{"formula": "CrFeCoCu", "sg": "F4̄3m, no. 216", "xc": "PBEsol", "remark": "doubtful", "net magnetization [μ_B/atom]": 1.5}
{"formula": "Gd3Cu3Sb4", "sg": "I-43d", "xc": "PBE+U", "net magnetization [μ_B/atom]": 0.0}